Simulation summary

monoclinic Zn2Sr2As3 (C2/m), substitutional Ge impurity at the As site, Wyckoff position 4i (0.11, 0, 0.96) / r2SCAN with HSE06 band edges / transition level above valence band (0/-1): 0.02 eV / transition level below conduction band (0/-1): 0.64 eV